{"formula": "HfNiSi2", "sg": "Pmn21", "case": "-0.75% uniaxial strain along [100]", "xc": "PBE", "longest Ni bond length in the first coordination shell [angstrom]": 2.624, "mean lateral strain ε_lat [%]": 0.287}
{"formula": "W4Cr", "sg": "R-3m", "case": "-2% biaxial strain in the (11-20) plane", "xc": "PET-OMat-S (machine-learned potential)", "strain energy [meV per atom]": 19.20, "average in-plane stress (tensile positive) [GPa]": -10.43}
{"formula": "Fe2Co3Ni3", "sg": "Pmmm", "xc": "PET-OMat-S (machine-learned potential)", "polycrystalline shear modulus in the Voigt-Reuss-Hill approximation [GPa]": 87.68, "Hill Young's modulus EH [GPa]": 226.6, "isotropic Poisson ratio (VRH)": 0.292, "polycrystalline longitudinal elastic wave velocity vl [km s⁻¹]": 5.832, "S-wave velocity of the polycrystalline material [km s⁻¹]": 3.162, "elastic Debye temperature θD [K]": 472.4}
{"formula": "ORb", "sg": "No. 71", "xc": "LDA", "orientationally averaged effective hole mass (harmonic average) [m0]": 2.168}
{"formula": "In4GaBi5", "sg": "I-4m2", "xc": "LDA", "ΔEf [eV per atom]": 0.02}
{"formula": "BiPb2TaO6", "sg": "Pmm2", "xc": "PBEsol", "me* [m0]": 0.54}
{"formula": "In₆SSe₅", "case": "two-dimensional (2D) nanosheet, -2.4% biaxial strain in its plane", "xc": "PBEsol", "electron affinity χ [eV]": 4.13}
{"formula": "MnSn2", "sg": "I4/mcm", "xc": "WC", "net magnetization [μ_B/atom]": 0.69}
{"formula": "Ni₄PtSi₃", "sg": "No. 146", "xc": "MACE-MPA-0 (machine-learned potential)", "ΔEf [eV per atom]": -0.45}
{"formula": "W3MoSe8", "sg": "Pmm2", "case": "+0.75% biaxial strain in the (010) plane", "xc": "vdW-DF", "orientationally averaged effective hole mass (harmonic average) [m0]": 0.790}
{"formula": "L10 FePt", "sg": "No. 123", "case": "+1% biaxial strain in the (001) plane", "xc": "MEAM (force field)", "remark": "without LO-TO splitting", "highest-frequency Γ mode without LO–TO splitting [cm^-1]": 225}
{"formula": "CaNdO₅V₂", "sg": "No. 123", "xc": "PET-OMat-S (machine-learned potential)", "bulk modulus B [GPa]": 129}
{"formula": "Fe₂Sc₃Si₃", "sg": "No. 63", "xc": "PBE", "net magnetization [μ_B/atom]": 0.00}
{"formula": "Al₂TaTi", "sg": "No. 12", "case": "+0.75% uniaxial strain along [010]", "xc": "MACE-MPA-0 (machine-learned potential)", "average volume per atom [Å^3/atom]": 16.3}
{"formula": "ZrSnSe4", "sg": "P-4m2", "xc": "PET-MAD-S 1.6 (machine-learned potential)", "average volume per atom [Å^3/atom]": 25.7}
{"formula": "β-quartz-type FeO₄P", "xc": "revTPSS", "remark": "not the ground state; doubtful: it includes the strain energy of another functional's geometry", "energy difference ΔE with respect to the P3121 phase [meV per atom]": 6.99}